Calculated properties

crystal  method  remark  thermochemical onset at 0 K [eV]
electron-attachment-induced cleavage of vapor-phase GeClBr<sub>2</sub> into neutral GeBr<sub>2</sub> and the atomic chlorine anion  PBE0-D3(BJ)//ωB97X-D3(BJ)  not checked against measurements  -1.39
gas-phase dissociative electron attachment e⁻ + SnMe(NMe2)2 → SnMe(NMe2)⁻ + NMe2  B2GP-PLYP-D3(BJ)//ωB97X-D3(BJ)  not checked against measurements  0.63